DFT results

1. (101) face of low cristobalite (SiO₂) bearing 4.9 F atoms per nm², etch step (*O)3SiF + CF4(g) → (*O)2SiF2 + *OCF3 (CF4 breaking the Si-O back bond), 1.63 nm² surface cell: r2SCAN+rVV10 energy of the highest occupied state of the initial slab, referenced to vacuum -9.39 eV, lowest unoccupied orbital energy of the initial slab on the absolute vacuum scale -2.33 eV, outward dipole moment of the cell at the TS relative to the unreacted surface 0.81 e Å
2. (100)-oriented Si₀.₅Ge₀.₅ with a 2×1 surface whose dimer atoms each carry one H, etch step (*Si)SiF3 + HF(g) → *SiH + SiF4(g) (HF breaking the last Si-Si back bond; once the site has reacted with 2 HF), Si center with initial d(Si–F) = 1.58, 1.59, 1.59 Å and d(Si–Si) = 2.33 Å, breaking the 2.33 Å bond, cell area 1.22 nm²: r2SCAN+rVV10 (remark: its k-points omit Γ, so the gap may be too wide; may include the relief of strain in an etched pit; one random arrangement of the alloy) position of the slab's highest occupied electronic level after the step and loss of any gaseous product (vacuum level set to zero) -5.07 eV, lowest unoccupied orbital energy ε_LUMO of the slab relative to E_vac (post-step, any volatile product removed) -3.25 eV
3. F-terminated Si(100)-(2×1) (one F per dimer atom), etch step (*Si)SnF3 + F2(g) → *SiF + SnF4(g) (F2 breaking the last Sn-Si back bond; once the site has reacted with 2 F2; Sn in place of the reacting Si atom), 1.18 nm² surface cell: r2SCAN+rVV10 (remark: its k-points omit Γ, so the gap may be too wide; may include the relief of strain in an etched pit) position of the slab's highest occupied electronic level after the step and loss of any gaseous product (vacuum level set to zero) -6.84 eV, lowest unoccupied orbital energy ε_LUMO of the slab relative to E_vac (post-step, any volatile product removed) -5.28 eV
4. Ge(111), with one H on each top Ge atom, etch step (*Ge)3GeH + HBr(g) → (*Ge)3GeBr + H2(g) (HBr replacing H), 1.25 nm² cell: r2SCAN+rVV10 (remark: its k-points omit Γ, so the gap may be too wide) energy of the highest occupied state of the initial slab, referenced to vacuum -4.69 eV, lowest unoccupied orbital energy of the initial slab on the absolute vacuum scale -3.20 eV, position of the slab's highest occupied electronic level after the step and loss of any gaseous product (vacuum level set to zero) -4.98 eV
5. a-Al₂O₃ (7.2 OH/nm²), full inhibitor layer of isopropanol (bound by iPrOH + OH* → C3H7O* + H2O), in-plane cell area 1.11 nm², areal density of 3.6 molecules/nm²: r2SCAN+rVV10 (remark: one patch of a glass that a learned potential made; the slab has a lower form) highest occupied level of the slab relative to vacuum -5.92 eV, vacuum-referenced conduction band minimum (CBM) of the slab -1.99 eV
6. amorphous Si₃N₄ surface with 4.3 NH₂ nm⁻² and 4.3 NH nm⁻², full inhibitor layer of trichloro(propyl)silane (bound by Si(nPr)Cl3 + H* → SiC3H7Cl2* + HCl), in-plane cell area 1.16 nm², areal density of 2.6 molecules/nm²: r2SCAN+rVV10 (remark: one patch of a glass that a learned potential made; sensitive to the site; the slab has a lower form) highest occupied level of the slab relative to vacuum -5.07 eV, vacuum-referenced conduction band minimum (CBM) of the slab -1.09 eV
7. HBr/m-ZrO₂(1̄11) at a coverage of 0.8 HBr per nm², starting from the clean surface, 1.33 nm² surface cell: HSE06//r2SCAN+rVV10 valence band maximum of the slab relative to vacuum -7.40 eV, lowest unoccupied state of the slab, referenced to the vacuum level -2.54 eV
8. clean NiO(100) slab, 1.38 nm² surface cell: r2SCAN+rVV10 valence band maximum of the slab relative to vacuum -4.81 eV, lowest unoccupied state of the slab, referenced to the vacuum level -2.89 eV
9. initially bare monoclinic HfO₂ (1̄11) surface after exchanging 0.8 O nm⁻² for 2 Cl apiece, 1.31 nm² surface cell: r2SCAN+rVV10 valence band maximum of the slab relative to vacuum -7.18 eV, lowest unoccupied state of the slab, referenced to the vacuum level -2.71 eV
10. monolayer MoS2, after adsorbing 11.5 O per nm², 1.40 nm² cell: HSE06//r2SCAN+rVV10 (remark: a rebuilt layer, which a real surface needn't reach) valence band maximum of the slab relative to vacuum -7.44 eV, lowest unoccupied state of the slab, referenced to the vacuum level -7.11 eV